Simulation summary

DFT-r2SCAN predicts that Mo1 Si1 (P4/nmm, #129) has an integrated solar absorptance A_sol of an optically flat surface of 46 %, a plasmonic quality factor −ε1/ε2 at 633 nm of 0.00, a R at 633 nm of 55 %, a difference in reflectivity between polarization directions at a wavelength of 633 nm of 15 points and a middle principal plasma frequency normalised by the highest of 1.
DFT-PBE predicts that SrPtN (P4/mmm) has an average volume per atom of 19.4 A^3/atom.